Calculated properties

HSE06+D3(BJ)//r2SCAN+rVV10 predicts that a 6-atom W cluster on bare Si(100), with buckled dimers (p(2×2)) (lowest form found, unreacted with the surface) (remark: the same calculation in r2SCAN+rVV10 missed its lab check; may include a change of the surface itself; an atom lies within the surface; rests on an intact structure that is metastable against reacting with the surface; the program warned about an electronic state) has an energy per atom to break the cluster up completely into isolated adatoms on the surface of 1.11 eV.

RPBE predicts that a 2-atom Au cluster on TiN(111), with a full layer of O in the places of the next N (lowest form found, unreacted with the surface) (remark: the same calculation in r2SCAN+rVV10 missed its lab check; rests on an intact structure that is metastable against reacting with the surface; an idealized termination) has an energy per atom to break the cluster up completely into isolated adatoms on the surface of 1.12 eV and an adatom detachment energy (one atom, final state an isolated adatom) of 2.25 eV.

r2SCAN+rVV10 gives In_2 on low-temperature (α) cristobalite SiO2(101), 4.9 F·nm⁻² (most stable configuration found, no reaction with the surface) (remark: this method missed its lab check) an energy per atom to break the cluster up completely into isolated adatoms on the surface of 0.60 eV, an adatom detachment energy (one atom, final state an isolated adatom) of 1.19 eV and a cohesive energy per atom of the adsorbed cluster, including its bonding to the surface, vs. free atoms (positive = bound) of 0.89 eV.